Calculated properties

Q: What does GGA-PBEsol give for the (100) tetragonal CeIrGe3 surface (I4mm, No. 107) (4.4 Å thin film)?
A: The spin polarization around the Fermi energy is 46.06 %.